We ran r2SCAN on amorphous tantalum hafnium oxide (Hf/(Ta+Hf) = 0.26) (remark: a learned potential made the glass) and found that its static relative permittivity is 20.215.